First-principles data

With LC-ωPBE-D3(BJ)/SMD//B3LYP-D4 with no outer waters and a literature proton hydration energy, we obtain for the aqueous-phase deprotonation reaction [Pd(C2H3N3)(H2O)3]²⁺ → [Pd(C2H3N3)(OH)(H2O)2]⁺ + H⁺ (ligand, in any protonation state: 1,2,4-triazole) (remark: the same calculation in ωB97M-V/SMD missed its lab check; the method's mean absolute error on like measurements is 4.1 log units) a dissociation constant (pKa, 25 °C) of 2.6.

With LC-ωPBE-D3(BJ)/SMD//B3LYP-D4 with no outer waters and a literature proton hydration energy, we obtain for the reaction [MoO2Cl2(OH)(H2O)]⁻(aq) ⇌ [MoO3Cl2(H2O)]²⁻(aq) + H⁺(aq) (remark: the same calculation in ωB97M-V/SMD missed its lab check; the method's mean absolute error on like measurements is 4.1 log units) a dissociation constant (pKa, 25 °C) of 9.1.

With ωB97M-V/SMD//B3LYP-D4 with 12 explicit outer waters, we obtain for [In(NH2OH)(H2O)5]³⁺(aq) ⇌ [In(NH2OH)(OH)(H2O)4]²⁺(aq) + H⁺(aq) (ligand, in any protonation state: hydroxylamine) (remark: this method missed its lab check; the method's mean absolute error on like measurements is 1.6 log units) a dissociation constant (pKa, 25 °C) of 2.4 and a standard-state reaction Gibbs free energy (25 °C) of 14.0 kJ mol⁻¹.

With ωB97M-V/SMD//B3LYP-D4 with 12 explicit outer waters plus a DLPNO-CCSD(T) correction found without them, we obtain for the aqueous equilibrium C5H10NO4⁺ ⇌ C5H9NO4 + H⁺ (ligand, in any protonation state: L-glutamate) (remark: the method's mean absolute error on like measurements is 1.0 log units) a dissociation constant (pKa, 25 °C) of 1.8.

With r2SCAN-D4/SMD//B3LYP-D4 with no outer waters and a literature proton hydration energy, we obtain for the aqueous equilibrium [Zr(H2O)8]⁴⁺ ⇌ [Zr(OH)(H2O)6]³⁺ + H2O + H⁺ (remark: the same calculation in ωB97M-V/SMD missed its lab check; the method's mean absolute error on like measurements is 4.0 log units) a dissociation constant (pKa, 25 °C) of -6.2.

Calculations on the formation of neutral [Mn(OH)3(H2O)3] and H⁺ from the [Mn(OH)2(H2O)4]⁺ cation in water with ωB97M-V/SMD//B3LYP-D4 with 12 explicit outer waters (remark: this method missed its lab check; the method's mean absolute error on like measurements is 1.6 log units) yield a dissociation constant (pKa, 25 °C) of 5.7 and a standard-state reaction Gibbs free energy (25 °C) of 32.7 kJ mol⁻¹.

Calculations on [Co(C3H4N2)(H2O)5]³⁺(aq) ⇌ [Co(C3H3N2)(H2O)5]²⁺(aq) + H⁺(aq) (ligand, in any protonation state: imidazole) with LC-ωPBE-D3(BJ)/SMD//B3LYP-D4 with no outer waters and a literature proton hydration energy (remark: the same calculation in ωB97M-V/SMD missed its lab check; the method's mean absolute error on like measurements is 4.1 log units; a ligand is largely a radical, so the oxidation state is only formal; a species may have a lower form) yield a dissociation constant (pKa, 25 °C) of -4.3.

Calculations on the formation of neutral [VO(O2)(OH)(H2O)3] and H⁺ from the [VO(O2)(H2O)4]⁺ cation in water (ligand, in any protonation state: peroxide) with r2SCAN-D4/SMD//B3LYP-D4 with no outer waters and a literature proton hydration energy (remark: the same calculation in ωB97M-V/SMD missed its lab check; the method's mean absolute error on like measurements is 4.0 log units) yield a dissociation constant (pKa, 25 °C) of 0.8.

Calculations on the aqueous equilibrium [B(HO2)(OH)3]⁻ ⇌ [B(O2)(OH)3]²⁻ + H⁺ (ligand, in any protonation state: peroxide) with PBE0-D3(BJ)/SMD//B3LYP-D4 with 12 explicit outer waters (remark: the same calculation in ωB97M-V/SMD missed its lab check; the method's mean absolute error on like measurements is 2.2 log units) yield a dissociation constant (pKa, 25 °C) of 9.3.

Calculations on the aqueous equilibrium [Si(C3H2O4)(C3H3O4)(OH)(H2O)2] ⇌ [Si(C3H2O4)2(OH)(H2O)]⁻ + H2O + H⁺ (ligand, in any protonation state: malonate) with DLPNO-CCSD(T)/CBS//B3LYP-D4 plus ωB97M-V/SMD solvation with no outer waters and a literature proton hydration energy (remark: the same calculation in ωB97M-V/SMD missed its lab check; the method's mean absolute error on like measurements is 4.4 log units) yield a dissociation constant (pKa, 25 °C) of -6.9.

With r2SCAN-D4/SMD//B3LYP-D4 with no outer waters and a literature proton hydration energy, we obtain for H⁺ release in aqueous medium ([SiF2(OH)2] + H2O ⇄ [SiF2(OH)3]⁻ + H⁺) (remark: the same calculation in ωB97M-V/SMD missed its lab check; the method's mean absolute error on like measurements is 4.0 log units) a dissociation constant (pKa, 25 °C) of 4.0.

Calculations on the aqueous equilibrium [Cr(C2H3N3)(H2O)5]³⁺ ⇌ [Cr(C2H3N3)(OH)(H2O)4]²⁺ + H⁺ (ligand, in any protonation state: 1,2,4-triazole) with ωB97M-V/C-PCM//B3LYP-D4 with no outer waters and a literature proton hydration energy (remark: the same calculation in ωB97M-V/SMD missed its lab check) yield a dissociation constant (pKa, 25 °C) of -11.3.

With ωB97M-V/C-PCM//B3LYP-D4 with no outer waters and a literature proton hydration energy, we obtain for [Ga(NH3)3(H2O)3]³⁺(aq) ⇌ [Ga(NH3)3(OH)(H2O)2]²⁺(aq) + H⁺(aq) (remark: the same calculation in ωB97M-V/SMD missed its lab check) a dissociation constant (pKa, 25 °C) of -7.1.

Calculations on the acid dissociation [MoO2Cl2(H2O)2] ⇌ [MoO2Cl2(OH)(H2O)]⁻ + H⁺ in water with PBE0-D3(BJ)/SMD//B3LYP-D4 with 12 explicit outer waters (remark: the same calculation in ωB97M-V/SMD missed its lab check; the method's mean absolute error on like measurements is 2.2 log units) yield a dissociation constant (pKa, 25 °C) of -0.2.

Calculations on the acid dissociation [MoO2(C3H3O4)(OH)(H2O)] ⇌ [MoO2(C3H2O4)(OH)(H2O)]⁻ + H⁺ in water (ligand, in any protonation state: malonate) with PBE0-D3(BJ)/SMD//B3LYP-D4 with no outer waters and a literature proton hydration energy (remark: the same calculation in ωB97M-V/SMD missed its lab check; the method's mean absolute error on like measurements is 4.1 log units) yield a dissociation constant (pKa, 25 °C) of -1.5.

With DLPNO-CCSD(T)/CBS//B3LYP-D4 plus ωB97M-V/SMD solvation with no outer waters and a literature proton hydration energy, we obtain for the acid dissociation [Ag(HSO4)(H2O)3] ⇌ [Ag(SO4)(H2O)3]⁻ + H⁺ in water (ligand, in any protonation state: sulfate) (remark: the same calculation in ωB97M-V/SMD missed its lab check; the method's mean absolute error on like measurements is 4.4 log units; a structure keeps a stray imaginary mode) a dissociation constant (pKa, 25 °C) of 2.8.

With PBE0-D3(BJ)/SMD//B3LYP-D4 with no outer waters and a literature proton hydration energy, we obtain for the aqueous equilibrium [WO(OH)4(H2O)]⁻ ⇌ [WO(OH)5]²⁻ + H⁺ (remark: the same calculation in ωB97M-V/SMD missed its lab check; the method's mean absolute error on like measurements is 4.1 log units) a dissociation constant (pKa, 25 °C) of 19.0.

With LC-ωPBE-D3(BJ)/SMD//B3LYP-D4 with no outer waters and a literature proton hydration energy, we obtain for the aqueous equilibrium [GaCl2(H2O)4]⁺ ⇌ [GaCl2(OH)(H2O)2] + H2O + H⁺ (remark: the same calculation in ωB97M-V/SMD missed its lab check; the method's mean absolute error on like measurements is 4.1 log units) a dissociation constant (pKa, 25 °C) of 0.0.

Calculations on the aqueous equilibrium [AsO(OH)2]⁻ ⇌ [AsO2(OH)]²⁻ + H⁺ with PBE0-D3(BJ)/SMD//B3LYP-D4 with 12 explicit outer waters (remark: the same calculation in ωB97M-V/SMD missed its lab check; the method's mean absolute error on like measurements is 2.2 log units) yield a dissociation constant (pKa, 25 °C) of 12.3.

Calculations on the acid dissociation [Sc(OH)3(H2O)3] ⇌ [Sc(OH)4(H2O)2]⁻ + H⁺ in water with r2SCAN-D4/SMD//B3LYP-D4 with 12 explicit outer waters (remark: the same calculation in ωB97M-V/SMD missed its lab check; the method's mean absolute error on like measurements is 2.6 log units) yield a dissociation constant (pKa, 25 °C) of 8.2.

Calculations on the aqueous equilibrium [Fe(C2H7NO)(H2O)5]³⁺ ⇌ [Fe(C2H6NO)(H2O)4]²⁺ + H2O + H⁺ (ligand, in any protonation state: ethanolamine) with ωB97M-V/SMD//B3LYP-D4 with 12 explicit outer waters (remark: this method missed its lab check; the method's mean absolute error on like measurements is 1.6 log units) yield a dissociation constant (pKa, 25 °C) of 2.1 and a standard-state reaction Gibbs free energy (25 °C) of 12.2 kJ mol⁻¹.

With DLPNO-CCSD(T)/CBS//B3LYP-D4 plus ωB97M-V/SMD solvation with no outer waters and a literature proton hydration energy, we obtain for the formation of neutral [Co(OH)3(H2O)3] and H⁺ from the [Co(OH)2(H2O)4]⁺ cation in water (remark: the same calculation in ωB97M-V/SMD missed its lab check; the method's mean absolute error on like measurements is 4.4 log units; a large T1 diagnostic) a dissociation constant (pKa, 25 °C) of 6.5.

Calculations on [SiF3(OH)2]⁻ + H2O = [SiF3(OH)3]²⁻ + H⁺ (aqueous) with ωB97M-V/C-PCM//B3LYP-D4 with no outer waters and a literature proton hydration energy (remark: the same calculation in ωB97M-V/SMD missed its lab check) yield a dissociation constant (pKa, 25 °C) of 22.6.

With PBE0-D3(BJ)/SMD//B3LYP-D4 with no outer waters and a literature proton hydration energy, we obtain for the formation of neutral [Cd(NO3)(OH)(H2O)4] and H⁺ from the [Cd(NO3)(H2O)5]⁺ cation in water (ligand, in any protonation state: nitrate) (remark: the same calculation in ωB97M-V/SMD missed its lab check; the method's mean absolute error on like measurements is 4.1 log units) a dissociation constant (pKa, 25 °C) of 13.6.